## bare W(110) slab, tetrakis(dimethylamido)hafnium adsorbed on a full inhibitor layer of iodoethane (bound by EtI → C2H4* + I* + ½ H2; 2.7 per nm²), 1.48 nm² cell
r²SCAN+rVV10 results
closest Hf···H contact, Hf of the molecule to H of an inhibitor: 3.20 Å
vertical distance of the precursor's Hf above the undisturbed layer's highest heavy atom: 3.4 Å
net charge of the adsorbed molecule by Bader charge analysis: -0.01 e